Computed values

## Zn_3 cluster adsorbed on a freestanding MoS₂ monolayer with a top-side S vacancy concentration of 1/16, lowest-energy flat-lying configuration
r2SCAN+rVV10 results
remark: the flat form isn't level
shortest Zn-Zn bond length in the cluster: 2.36 Å
shortest bond length to surface S: 2.35 Å
total Bader charge of the cluster: 1.19 e
net spin magnetisation of the cluster by Hirshfeld partitioning: 0.0 Bohr magnetons
adhesion energy relative to the free cluster frozen in its supported geometry (positive = bound): 1.94 eV